Computed values

compound; space group; functional; absorption of a small sphere in water (400 to 700 nm) [μm²/μm³]; absorption of a small sphere in water (700 to 1350 nm) [μm²/μm³]
PdHf2; I4/mmm, tetragonal; r2SCAN; 14; 4.8
V3Mn4Ge; Pmmm; r2SCAN; 10; 4.6
YCa6Se8; Fm-3m, cubic; r2SCAN+rVV10; 0.30; 6.5
CaAs2; Cmcm, orthorhombic; r2SCAN; 26; 3.7
ZrAu3Te4; P-43m, cubic; r2SCAN+rVV10; 9.7; 5.9
Cr5ZrP3; P21/m, monoclinic; r2SCAN; 13; 3.9
Zn2Au2AgCu2; C2/m, monoclinic; r2SCAN; 25; 1.2
TaVMo2; Pmma; r2SCAN; 11; 4.2